First-principles data

decomposition of chemisorbed or physisorbed CHCC to surface-bound CCC and H on Ni/Si-terminated NiSi(111); harmonic transition-state theory on r2SCAN+rVV10//rev-vdW-DF2 (remark: the same calculation in rev-vdW-DF2 missed its lab check on barriers); decadic logarithm of the forward rate coefficient in s⁻¹ at 200 °C: -4.4; decadic logarithm of the forward rate coefficient in s⁻¹ at 300 °C: -1.3; decadic logarithm of the forward rate coefficient in s⁻¹ at 400 °C: 1.0; log10 k_b (s⁻¹ per site, unit coverages) at 300 °C: 3.2
the reaction CH2CHCHCHO* → CH2CHCHCO* + H* on Rh(211); harmonic transition-state theory on RPBE//rev-vdW-DF2; decadic logarithm of the forward rate coefficient in s⁻¹ at 200 °C: 1.4; decadic logarithm of the forward rate coefficient in s⁻¹ at 300 °C: 3.3; decadic logarithm of the forward rate coefficient in s⁻¹ at 400 °C: 4.7; log10 k_b (s⁻¹ per site, unit coverages) at 300 °C: 6.4
H atom transfer from adsorbed CH3C(CH)CH2 to the Al-terminated RuAl(100) surface, leaving CH3C(C)CH2*; harmonic transition-state theory on RPBE//rev-vdW-DF2; decadic logarithm of the forward rate coefficient in s⁻¹ at 200 °C: 0.6; decadic logarithm of the forward rate coefficient in s⁻¹ at 300 °C: 2.7; decadic logarithm of the forward rate coefficient in s⁻¹ at 400 °C: 4.2; log10 k_b (s⁻¹ per site, unit coverages) at 300 °C: 6.0
N2H4* + O* -> NH2NH* + OH* on Ru (0001); harmonic transition-state theory on optB88-vdW//rev-vdW-DF2 (remark: the same calculation in rev-vdW-DF2 missed its lab check on barriers); base-10 logarithm of the per-site forward rate constant in s⁻¹ at 200 °C and unit coverages: 7.8; base-10 logarithm of the per-site forward rate constant in s⁻¹ at 300 °C and unit coverages: 8.6; base-10 logarithm of the per-site forward rate constant in s⁻¹ at 400 °C and unit coverages: 9.2; log10 k_b (s⁻¹ per site, unit coverages) at 300 °C: 8.5
CH3CH2C(O)CCHC* + O* -> CH3CHC(O)CCHC* + OH* on Mo (110); harmonic transition-state theory on r2SCAN+rVV10//rev-vdW-DF2 (remark: the same calculation in rev-vdW-DF2 missed its lab check on barriers); base-10 logarithm of the per-site forward rate constant in s⁻¹ at 200 °C and unit coverages: -1.5; base-10 logarithm of the per-site forward rate constant in s⁻¹ at 300 °C and unit coverages: 1.0; base-10 logarithm of the per-site forward rate constant in s⁻¹ at 400 °C and unit coverages: 2.7; log10 k_b (s⁻¹ per site, unit coverages) at 300 °C: 9.4
SiHCH2CHCH2* ⟶ SiCH2CHCH2* + H* at the Ni-terminated (100) facet of δ-phase Ni2Si (lattice constants b < a < c); harmonic transition-state theory on RPBE//rev-vdW-DF2; decadic logarithm of the forward rate coefficient in s⁻¹ at 200 °C: 11.8; decadic logarithm of the forward rate coefficient in s⁻¹ at 300 °C: 12.2; decadic logarithm of the forward rate coefficient in s⁻¹ at 400 °C: 12.4; log10 k_b (s⁻¹ per site, unit coverages) at 300 °C: 10.5
the reaction CHCHCH* → C2H2* + CH* on Al/Co-terminated CoAl(110); harmonic transition-state theory on rev-vdW-DF2 (remark: this method missed its lab check on barriers); decadic logarithm of the forward rate coefficient in s⁻¹ at 200 °C: 9.1; decadic logarithm of the forward rate coefficient in s⁻¹ at 300 °C: 9.8; decadic logarithm of the forward rate coefficient in s⁻¹ at 400 °C: 10.3; log10 k_b (s⁻¹ per site, unit coverages) at 300 °C: 2.2
the reaction CH3O* → HCHO* + H* on Al/Ni-terminated NiAl(110); harmonic transition-state theory on RPBE//rev-vdW-DF2; decadic logarithm of the forward rate coefficient in s⁻¹ at 200 °C: -1.1; decadic logarithm of the forward rate coefficient in s⁻¹ at 300 °C: 1.2; decadic logarithm of the forward rate coefficient in s⁻¹ at 400 °C: 2.8; log10 k_b (s⁻¹ per site, unit coverages) at 300 °C: 7.8
reaction Al(CH3)2* + ScI3* → Al(CH3)2I* + ScI2* on the Al/Sc-terminated Al3Sc(111) surface; harmonic transition-state theory on RPBE//rev-vdW-DF2 (remark: the saddle is only one stage's, and another may be higher; the barrier may be too low, as DFT didn't follow the whole path; DFT didn't follow the whole path); base-10 logarithm of the per-site forward rate constant in s⁻¹ at 200 °C and unit coverages: 3.8; base-10 logarithm of the per-site forward rate constant in s⁻¹ at 300 °C and unit coverages: 5.6; base-10 logarithm of the per-site forward rate constant in s⁻¹ at 400 °C and unit coverages: 6.6; log10 k_b (s⁻¹ per site, unit coverages) at 300 °C: 13.1
the reaction cyclo[CCCHCHCH]* → CHCHCCCH* on Co/Si-terminated CoSi(100) precovered with 16.2 Si per nm², 1.17 nm² cell; harmonic transition-state theory on optB88-vdW//rev-vdW-DF2 (remark: the same calculation in rev-vdW-DF2 missed its lab check on clean surfaces' barriers; the surface itself rearranges; the layer rearranges into a lower form than its reference; the barrier may be far too high, as the path may not begin at the reactant's lowest pose; the layer is metastable); decadic logarithm of the forward rate coefficient in s⁻¹ at 200 °C: -16.6; decadic logarithm of the forward rate coefficient in s⁻¹ at 300 °C: -11.5; decadic logarithm of the forward rate coefficient in s⁻¹ at 400 °C: -7.9
the reaction TiBr* + H* → Ti* + HBr* on N/Ti-terminated TiN(100); harmonic transition-state theory on rev-vdW-DF2 (remark: this method missed its lab check on barriers; freeing the products takes more than this barrier; no saddle, and the path may rise further; a reactant or product has no intact minimum); base-10 logarithm of the per-site forward rate constant in s⁻¹ at 200 °C and unit coverages: -9.5; base-10 logarithm of the per-site forward rate constant in s⁻¹ at 300 °C and unit coverages: -5.7; base-10 logarithm of the per-site forward rate constant in s⁻¹ at 400 °C and unit coverages: -3.0
Ir(CH3C(O)CC(CH3)O)(CO)2* → Ir(CO)2* + CH3C(O)CC(CH3)O* on Ir(211); harmonic transition-state theory on optB88-vdW//rev-vdW-DF2 (remark: the same calculation in rev-vdW-DF2 missed its lab check on barriers); decadic logarithm of the forward rate coefficient in s⁻¹ at 200 °C: 8.8; decadic logarithm of the forward rate coefficient in s⁻¹ at 300 °C: 9.5; decadic logarithm of the forward rate coefficient in s⁻¹ at 400 °C: 9.9; log10 k_b (s⁻¹ per site, unit coverages) at 300 °C: 4.1
reaction MoH* → Mo* + H* on Mo/N-terminated β-Mo2N(001); harmonic transition-state theory on rev-vdW-DF2 (remark: this method missed its lab check on barriers); decadic logarithm of the forward rate coefficient in s⁻¹ at 200 °C: 9.8; decadic logarithm of the forward rate coefficient in s⁻¹ at 300 °C: 10.5; decadic logarithm of the forward rate coefficient in s⁻¹ at 400 °C: 10.9; log10 k_b (s⁻¹ per site, unit coverages) at 300 °C: 11.1
I scission step SiIOC(CH3)(CHC(CH3)(O))* → SiOC(CH3)(CHC(CH3)(O))* + I* on the Si termination of NiSi2(111); harmonic transition-state theory on RPBE//rev-vdW-DF2 (remark: close to its periodic image, so may depend on the cell's size); decadic logarithm of the forward rate coefficient in s⁻¹ at 200 °C: 9.2; decadic logarithm of the forward rate coefficient in s⁻¹ at 300 °C: 9.8; decadic logarithm of the forward rate coefficient in s⁻¹ at 400 °C: 10.2; log10 k_b (s⁻¹ per site, unit coverages) at 300 °C: 8.7
reaction W((CH3)3CN)2(N(CH3)2)2* → W((CH3)3CN)2(CH3NCH2)(N(CH3)2)* + H* on Si-terminated tetragonal WSi2(112); harmonic transition-state theory on rev-vdW-DF2 (remark: this method missed its lab check on barriers); decadic logarithm of the forward rate coefficient in s⁻¹ at 200 °C: -3.9; decadic logarithm of the forward rate coefficient in s⁻¹ at 300 °C: -0.9; decadic logarithm of the forward rate coefficient in s⁻¹ at 400 °C: 1.2; log10 k_b (s⁻¹ per site, unit coverages) at 300 °C: -5.6; log10 of the reactive sticking coefficient at 300 °C: -0.9
the reaction Al(C2H5)(acac)* → Al(acac)* + C2H5* on Al/Rh-terminated RhAl(110), acac: acetylacetonate; harmonic transition-state theory on r2SCAN+rVV10//rev-vdW-DF2 (remark: the same calculation in rev-vdW-DF2 missed its lab check on barriers); decadic logarithm of the forward rate coefficient in s⁻¹ at 200 °C: 4.7; decadic logarithm of the forward rate coefficient in s⁻¹ at 300 °C: 6.5; decadic logarithm of the forward rate coefficient in s⁻¹ at 400 °C: 7.8; log10 k_b (s⁻¹ per site, unit coverages) at 300 °C: 7.4